Simulation summary

A Zn atom (bonded to 4 O at 1.93 to 2.07 Å) in a-InZnO (In:Zn = 1:5) (defect-free, quenched sample 6) was studied in r2SCAN with semicore states (remark: such values missed their lab check; a learned potential made the glass; the sign means little, as η is near 1), where its quadrupole coupling C_Q of ⁶⁷Zn equals -22.4 MHz.

Within r²SCAN, a Zn atom (bonded to 4 O; 3.76 Å from the defect) at an O vacancy (charge +2; the missing O was bonded to 2 In and 1 Ga; nearest metals Ga at 2.0 Å, In at 2.4 Å, In at 2.4 Å, Zn at 3.1 Å and Ga at 3.3 Å) in a-In–Ga–Zn–O with cation ratio In:Ga:Zn = 2:1:2 (remark: such values missed their lab check; a learned potential made the glass) is found to have a quadrupole coupling C_Q of ⁶⁷Zn of 25.5 MHz and a field-gradient asymmetry η of 0.26.

A Zn atom (bonded to 4 O; 3.75 Å from the defect) at interstitial H (charge -1; as H on metal; nearest metals In at 1.8 Å, In at 2.7 Å, Zn at 2.9 Å, In at 2.9 Å and Zn at 3.5 Å) in a-InZnO (In:Zn = 1:1) was studied in LAK on r2SCAN geometries (remark: such values missed their lab check; a learned potential made the glass; the structure isn't a minimum in HSE06; usually not the lowest form at this charge), where its quadrupole coupling C_Q of ⁶⁷Zn equals 24.3 MHz.

Within HSE06 on r2SCAN geometries, a Zn atom (bonded to 4 O; 3.64 Å from the defect) at interstitial H (charge -1; as H on metal; nearest metals Ga at 1.5 Å, Ga at 2.6 Å, Ga at 2.8 Å, Ga at 3.1 Å and Zn at 3.1 Å) in amorphous Ga-Zn oxide (Ga:Zn = 2:1) (remark: such values missed their lab check; a learned potential made the glass; usually not the lowest form at this charge; includes a lasting rearrangement of the glass) is found to have a quadrupole coupling C_Q of ⁶⁷Zn of 11.9 MHz.

A Zn atom (bonded to 4 O; 3.67 Å from the defect) at interstitial H (charge -1; as H on metal; nearest metals Ga at 1.7 Å, Zn at 2.2 Å, In at 2.2 Å, Zn at 2.8 Å and In at 3.1 Å) in amorphous In-Ga-Zn oxide (In:Ga:Zn = 1:1:2) was studied in r²SCAN (remark: such values missed their lab check; a learned potential made the glass; usually not the lowest form at this charge), where its quadrupole coupling C_Q of ⁶⁷Zn equals 16.5 MHz and its field-gradient asymmetry η equals 0.46.

Within LAK on r2SCAN geometries, a Zn atom (bonded to 4 O; 3.16 Å from the defect) at two interstitial H from a split H2 (charge 0; as one H on metal and a hydroxyl; the metals nearest to either H are Zn at 1.6 Å, Zn at 2.4 Å, Zn at 2.4 Å, Zn at 2.5 Å and In at 2.6 Å) in amorphous In-Zn oxide (In:Zn = 1:2) (remark: such values missed their lab check; a learned potential made the glass) is found to have a quadrupole coupling C_Q of ⁶⁷Zn of -17.5 MHz.

Within HSE06 on r2SCAN geometries, a Zn atom (bonded to 4 O; to 5 O without the defect; 2.55 Å from the defect) at an O vacancy (charge +2; the missing O was bonded to 2 In and 2 Zn; nearest metals Zn at 2.2 Å, In at 2.2 Å, Zn at 2.6 Å, In at 2.6 Å and Ga at 3.3 Å) in amorphous In-Ga-Zn oxide (In:Ga:Zn = 5:1:6) (remark: such values missed their lab check; a learned potential made the glass) is found to have a quadrupole coupling C_Q of ⁶⁷Zn of 13.6 MHz.

Within LAK on r2SCAN geometries, a Zn atom (neighbours O at 1.91 and 1.93 Å; H at 1.64 Å; nearest metal Zn at 2.57 Å; 1.64 Å from the defect) at an O vacancy with one H 2.9 Å away (charge -1; as H on metal; the missing O was bonded to 4 Zn; the metals nearest to the vacant site are Zn at 1.1 Å, Zn at 1.6 Å, Zn at 2.2 Å, Zn at 3.2 Å and Zn at 3.3 Å) in a-In–Ga–Zn–O with cation ratio In:Ga:Zn = 1:1:4 (remark: such values missed their lab check; a learned potential made the glass; metals trap two of the electrons, and in HSE06 such forms are almost never as stable as charge +1; includes a lasting rearrangement of the glass) is found to have a quadrupole coupling C_Q of ⁶⁷Zn of 33.3 MHz and a field-gradient asymmetry η of 0.05.

Within HSE06 on r2SCAN geometries, a Zn atom (bonded to 4 O; 3.43 Å from the defect) at interstitial H (charge -1; as H on metal; nearest metals Zn at 1.6 Å, Zn at 1.7 Å, Ga at 2.8 Å, Ga at 3.3 Å and Zn at 3.4 Å) in a-GaZnO (Ga:Zn = 1:1) (remark: such values missed their lab check; a learned potential made the glass; usually not the lowest form at this charge; includes a lasting rearrangement of the glass; the sign means little, as η is near 1) is found to have a quadrupole coupling C_Q of ⁶⁷Zn of -12.2 MHz.

A Zn atom (bonded to 5 O at 1.93 to 2.15 Å) in amorphous In-Ga-Zn oxide (In:Ga:Zn = 1:2:1) (defect-free, quenched sample 6) was studied in LAK on r2SCAN geometries (remark: such values missed their lab check; a learned potential made the glass), where its quadrupole coupling C_Q of ⁶⁷Zn equals 24.3 MHz.

A Zn atom (bonded to 4 O; 3.52 Å from the defect) at an O vacancy with one H 2.3 Å away (charge -1; as H on metal; the missing O was bonded to 2 Ga and 1 Zn; the metals nearest to the vacant site are Ga at 1.6 Å, Ga at 1.8 Å, Zn at 2.5 Å, Zn at 2.9 Å and Zn at 3.3 Å) in a-GaZnO (Ga:Zn = 1:5) was studied in HSE06 on r2SCAN geometries (remark: such values missed their lab check; a learned potential made the glass; metals trap two of the electrons, and in HSE06 such forms are almost never as stable as charge +1), where its quadrupole coupling C_Q of ⁶⁷Zn equals 11.7 MHz.

A Zn atom (bonded to 5 O; 3.26 Å from the defect) at an O vacancy (charge 0; the missing O was bonded to 2 In and 1 Zn; nearest metals Zn at 1.3 Å, In at 2.1 Å, In at 2.2 Å, Ga at 2.9 Å and Ga at 3.0 Å) in a-In–Ga–Zn–O with cation ratio In:Ga:Zn = 2:1:3 was studied in HSE06 on r2SCAN geometries (remark: such values missed their lab check; a learned potential made the glass), where its quadrupole coupling C_Q of ⁶⁷Zn equals 28.4 MHz.

Within LAK on r2SCAN geometries, a Zn atom (bonded to 4 O; 3.25 Å from the defect) at an O vacancy (charge +2; the missing O was bonded to 1 Ga and 2 Zn; nearest metals Zn at 2.4 Å, Ga at 2.4 Å, Zn at 3.0 Å, Zn at 3.2 Å and Zn at 3.5 Å) in amorphous Ga-Zn oxide (Ga:Zn = 1:2) (remark: such values missed their lab check; a learned potential made the glass) is found to have a quadrupole coupling C_Q of ⁶⁷Zn of 17.4 MHz.

Within LAK on r2SCAN geometries, a Zn atom (neighbours O at 1.91, 1.95 and 2.08 Å; H at 1.71 Å; nearest metal Zn at 2.58 Å; 1.71 Å from the defect) at an O vacancy holding two H (charge 0; as two H on metals; the missing O was bonded to 4 Zn; nearest metals Zn at 1.8 Å, Zn at 2.1 Å, Zn at 2.4 Å, Zn at 2.8 Å and Ga at 3.4 Å) in a-In–Ga–Zn–O with cation ratio In:Ga:Zn = 1:3:6 (remark: such values missed their lab check; a learned potential made the glass) is found to have a quadrupole coupling C_Q of ⁶⁷Zn of -21.8 MHz and a field-gradient asymmetry η of 0.59.

A Zn atom (bonded to 4 O; 3.17 Å from the defect) at interstitial H (charge +1; as a hydroxyl; nearest metals Zn at 2.5 Å, In at 2.6 Å, In at 2.6 Å, In at 3.0 Å and Zn at 3.2 Å) in a-InZnO (In:Zn = 5:1) was studied in LAK on r2SCAN geometries (remark: such values missed their lab check; a learned potential made the glass), where its quadrupole coupling C_Q of ⁶⁷Zn equals -22.0 MHz.

Within HSE06 on r2SCAN geometries, a Zn atom (bonded to 4 O; 3.99 Å from the defect) at an O vacancy with one H 2.2 Å away (charge -1; as H on metal; the missing O was bonded to 2 In and 2 Ga; the metals nearest to the vacant site are In at 1.5 Å, Zn at 1.7 Å, In at 2.3 Å, Ga at 2.8 Å and Ga at 3.7 Å) in a-In–Ga–Zn–O with cation ratio In:Ga:Zn = 4:2:3 (remark: such values missed their lab check; a learned potential made the glass; metals trap two of the electrons, and in HSE06 such forms are almost never as stable as charge +1) is found to have a quadrupole coupling C_Q of ⁶⁷Zn of 24.9 MHz.

A Zn atom (with a share of the trapped electrons; neighbours O at 1.97, 2.07 and 2.14 Å; nearest metal In at 2.60 Å; 1.72 Å from the defect) at an O vacancy (charge 0; the missing O was bonded to 1 In and 2 Zn; nearest metals Zn at 1.7 Å, In at 1.8 Å, Zn at 2.4 Å, In at 3.5 Å and In at 3.5 Å) in amorphous In-Zn oxide (In:Zn = 2:1) was studied in HSE06 on r2SCAN geometries (remark: such values missed their lab check; a learned potential made the glass; includes a lasting rearrangement of the glass), where its quadrupole coupling C_Q of ⁶⁷Zn equals 23.5 MHz and its field-gradient asymmetry η equals 0.72.

Within HSE06 on r2SCAN geometries, a Zn atom (bonded to 5 O; to 4 O without the defect; 2.61 Å from the defect) at interstitial H (charge +1; as a hydroxyl; nearest metals Ga at 2.5 Å, Zn at 2.6 Å, Zn at 2.8 Å, In at 2.9 Å and In at 2.9 Å) in amorphous In-Ga-Zn oxide (In:Ga:Zn = 2:3:1) (remark: such values missed their lab check; a learned potential made the glass) is found to have a quadrupole coupling C_Q of ⁶⁷Zn of 21.9 MHz.

Within LAK on r2SCAN geometries, a Zn atom (bonded to 4 O and 1 H; to 5 O without the defect; 1.79 Å from the defect) at an O vacancy holding one H (charge +1; as H on metal; the missing O was bonded to 1 In, 1 Ga and 2 Zn; nearest metals Zn at 1.9 Å, Zn at 1.9 Å, In at 2.2 Å, Ga at 2.5 Å and Ga at 3.6 Å) in a-In–Ga–Zn–O with cation ratio In:Ga:Zn = 1:4:1 (remark: such values missed their lab check; a learned potential made the glass) is found to have a quadrupole coupling C_Q of ⁶⁷Zn of -19.7 MHz.

Within LAK on r2SCAN geometries, a Zn atom (bonded to 5 O; 3.45 Å from the defect) at interstitial H (charge -1; as H on metal; nearest metals Ga at 1.7 Å, Ga at 1.9 Å, Ga at 2.8 Å, Ga at 2.9 Å and In at 3.3 Å) in a-In–Ga–Zn–O with cation ratio In:Ga:Zn = 3:2:1 (remark: such values missed their lab check; a learned potential made the glass; usually not the lowest form at this charge; the sign means little, as η is near 1) is found to have a quadrupole coupling C_Q of ⁶⁷Zn of -11.6 MHz.

A Zn atom (bonded to 4 O; 3.64 Å from the defect) at an O vacancy holding one H (charge -1; as H on metal; the missing O was bonded to 1 In, 1 Ga and 1 Zn; nearest metals Zn at 1.5 Å, Ga at 1.8 Å, In at 2.0 Å, Ga at 2.7 Å and Zn at 3.5 Å) in a-In–Ga–Zn–O with cation ratio In:Ga:Zn = 2:1:1 was studied in r²SCAN (remark: such values missed their lab check; a learned potential made the glass; the structure isn't a minimum in HSE06; it may ionize in a larger cell; metals trap two of the electrons, and in HSE06 such forms are almost never as stable as charge +1), where its quadrupole coupling C_Q of ⁶⁷Zn equals 23.8 MHz and its field-gradient asymmetry η equals 0.71.

A Zn atom (bonded to 4 O; 3.54 Å from the defect) at an O vacancy holding one H (charge +1; as H on metal; the missing O was bonded to 2 In and 2 Zn; nearest metals Zn at 1.9 Å, Zn at 2.0 Å, In at 2.2 Å, In at 2.4 Å and Ga at 3.3 Å) in a-In–Ga–Zn–O with cation ratio In:Ga:Zn = 5:1:3 was studied in LAK on r2SCAN geometries (remark: such values missed their lab check; a learned potential made the glass), where its quadrupole coupling C_Q of ⁶⁷Zn equals 18.0 MHz.

A Zn atom (bonded to 4 O; 3.90 Å from the defect) (the higher in coupling of 2 such) at an O vacancy with one H 3.5 Å away (charge -1; as H on metal; the missing O was bonded to 1 In and 3 Zn; the metals nearest to the vacant site are Zn at 1.5 Å, Zn at 2.0 Å, Zn at 2.1 Å, In at 2.1 Å and In at 3.5 Å) in a-InZnO (In:Zn = 1:3) was studied in LAK on r2SCAN geometries (remark: such values missed their lab check; a learned potential made the glass; it may ionize in a larger cell; metals trap two of the electrons, and in HSE06 such forms are almost never as stable as charge +1), where its quadrupole coupling C_Q of ⁶⁷Zn equals 20.9 MHz.